DFT results

formula, space group, case, functional, remark, result, lab value
Hf1 Ni2 Si2, I4/mmm, -, r2SCAN+rVV10, -, enthalpy of formation -0.79 eV atom⁻¹, -
Ca2 Sn1 Zn1, P4/mmm, -, PET-OMat-S (machine-learned potential), -, enthalpy of formation -0.47 eV atom⁻¹, -
Rh2IrSb, I4/mmm, on the lattice of Rh2CoSb, PBEsol+DMFT, -, long-time d-shell moment in the paramagnet (maximum over sites) 0.152 Bohr magnetons; largest unscreened (instantaneous) d-shell local moment 1.187 Bohr magnetons; quasiparticle mass renormalisation 1.147, -
Ga2 In6 Mn1, P-62m, -, LDA, doubtful: it includes the strain energy of another functional's geometry, enthalpy of formation 0.13 eV atom⁻¹, -
Au1 Sb1 Sn2, R-3m, -, r2SCAN, doubtful, "bare in-plane plasma frequency ωp,ab 7.484 eV", -
La2MoWN6, Pm, -, r2SCAN, -, average electron effective mass 0.44 mₑ, -
Nb1 Ti1 Zn2, P4/mmm, uniaxial strain ∥ [100]: -1%, PET-MAD-S 1.6 (machine-learned potential), without LO-TO splitting, highest phonon wavenumber at q = 0 (without LO–TO splitting) 296 cm⁻¹, -
Ca2 O4 Sn1, Pbam, -, GW (G0W0 from HSE06), -, calculated band-gap energy 5.25 eV, band gap = 5.05 eV
Ba1 Mg2 O8 P2, R-3, -, HSE06, -, calculated band-gap energy 7.48 eV, -
Mg1 N1 O1 Sc1, P4/mmm, under an applied pressure of 10 GPa, HSE06, -, calculated minimum direct band gap 1.899 eV, -
CsLiTe, P4/nmm, -, PBEsol, without LO-TO splitting, highest phonon wavenumber at q = 0 (without LO–TO splitting) 312 cm⁻¹, -
Pd1 Pt1 Sr2, R3m, in the unit cell of Sr2PdCu, HSE06, -, calculated band-gap energy 0.00 eV, -
ordered Ta5Si0.5Ge0.5, C2/m, -, MS1, -, density of states within about 0.4 eV of the Fermi energy 0.790 states/eV per atom, -
Ag1 Cd2 In1 S4, I-42m, in the unit cell of AgZn2InS4, HSE06, -, calculated band-gap energy 2.04 eV, -
Ge1 Ir1, P2_13, -, MACE-MPA-0 (machine-learned potential), -, lowest zone-center optical phonon frequency (negative if imaginary) 64.36 cm⁻¹, -
In2 La5 Lu1 N2, I4/mmm, -, r2SCAN, -, lowest zone-center optical phonon frequency (negative if imaginary) 32.56 cm⁻¹, -